Calculated properties

At the DFT-r2SCAN level, CoSi (Pnma) shows an electronic density of states near the Fermi level (within about 0.2 eV) of 0.250 states/eV per atom, a spin polarisation near the Fermi level of -0.13 % and a maximum spin magnetic moment on a single atom of 0.548 μB.
According to DFT-PBEsol, YSc₂InN₄ (P2/m, no. 10) has an electron effective mass m* of 0.26 m0.
According to rMS-RPBEl, a neutral aluminum antisite on the phosphorus site (AlP) (next to 4 In) in In₆AlP₂As₅ (Cm, no. 8) (supercell of 42 atoms) (remark: doubtful: the moment doesn't fit the electron count, so bands are partly filled on this k-mesh) has a computed energy gap between occupied and unoccupied states of 0.000 eV.
According to DFT-HSE06, Mg₂Rh₄SnGe (P4/mmm, no. 123) has an electronic density of states near the Fermi level (within about 0.4 eV) of 0.306 states/eV per atom.
According to DFT-PBEsol, Ca₃STe₂ (P6₃/mmc, no. 194) has a reciprocal of the direction-averaged inverse hole effective mass of 0.339 m0, a Hill shear modulus of 25.28 GPa, a polycrystalline Young's modulus (Hill) of 63.92 GPa, a second-order elastic constant C11 of 76.04 GPa and a second-order elastic constant C12 of 28.21 GPa.
At the DFT-r2SCAN level, iron replacing indium (FeIn) (site 3 of 4) in In₄NP₂As (P1, no. 1) (1 out of 16) shows a length of lattice vector a of 4.024 Å, a cell parameter along the b axis of 6.963 Å, a unit-cell parameter c of 6.998 Å, an average of the 4 shortest interatomic distances from the doping site of 2.259 Å and a lattice volume change on a per-atom basis of -1.752 %.
According to PET-OMat-S (machine-learned potential), EuZn₁₁ (I4₁/amd, no. 141) has a Hill shear modulus of 39.56 GPa, a polycrystalline Young's modulus (Hill) of 99.89 GPa, a second-order elastic constant C11 of 122.7 GPa, a second-order elastic constant C12 of 47.85 GPa, a second-order elastic constant C13 of 39.29 GPa and a second-order elastic constant C33 of 132.7 GPa.
According to DFT-PBEsol, PdTeSe (010) (P2₁/m, no. 11) (11.7 Å thick) has an E_vac − EF of 4.87 eV.
At the SevenNet-0 (machine-learned potential) level, a neutral Pt vacancy (site 4 of 5) in MoCoPt14 (P4/mmm) (32-atom cell, from the pure elements) shows an E_form of 1.06 eV.
At the MACE-MPA-0 (machine-learned potential) level, In₄TaNb₃O₁₆ (C2, no. 5) shows a Hill shear modulus of 59.11 GPa, a polycrystalline Young's modulus (Hill) of 156.5 GPa, a largest normal-mode wavenumber at the simulation cell's Brillouin-zone center of 794.1 cm⁻¹, an E_mix (ref. InTaO₄ and InNbO₄, both C2) of 0.320 meV atom⁻¹, an isotropic Poisson ratio (VRH) of 0.324 and a polycrystalline longitudinal sound velocity of 5.934 km s⁻¹.
According to r2SCAN+D3(BJ)-ATM, KGaPH (P3m1) has a computed largest energy gap near the Fermi level of 2.406 eV and a computed energy gap between occupied and unoccupied states of 2.406 eV.
At the DFT-PBEsol level, AgAu3In8 (P422) shows a density ρ of 10.33 g cm⁻³, a ⟨dNN⟩ of 2.900 Å, an avg. distance from Ag to its 10 NNs of 2.917 Å and an avg. distance from Au to its 10 NNs of 2.912 Å.
According to DFT (LDA), NbCo₄Ag (F-43m, no. 216) has a magnetic moment per atom of 0.40 μB/atom.
According to DFT-r2SCAN, PtNi₃ (11-20) (R-3m, no. 166) (7.8 Å thick) has an electronic density of states near the Fermi level (within about 0.2 eV) of 0.983 states/eV per atom, a spin polarisation near the Fermi level of -68.71 % and a maximum spin magnetic moment on a single atom of 0.975 μB.
At the PET-MAD-S 1.6 (machine-learned potential) level, SnAu₂InBi (P3m1, no. 156) shows a cell volume per atom of 27.9 Å³ per atom.
According to DFT-HSE06, the (11-20) surface of Zr4SnPN2 (P-6m2) (5.0 Å film) has an E_vac − EF of 3.38 eV.